First-principles data

hybrid DFT (HSE06) run on TiSiC2 (P3m1), at 9 GPa finished: calculated VBM–CBM gap = 1.66 eV